Crystal  Space group  Theory  Remark  Result  observed
Mn3 Pt1  #221  GGA-PBE  not the ground state  ρ_calc 12.37 g/cc; mean NN distance 2.575 Å; lattice constant a 3.642 Å; mean Mn-site bond distance (CN = 12) 2.575 Å  a = 3.834 Å (γ', ordered Cu3Au type)
B2 Co1 Fe1  #31  GGA-PBEsol  -  magnetization M 0.3 μB per atom  -